Computed values

Calculations on Li2MnFeV2O8 (C2/m) with LDA (remark: doubtful: it includes the strain energy of another functional's geometry) yield an energy of mixing from LiMnVO4 and LiFeVO4 in the Cmcm structure of 7.620 meV/atom.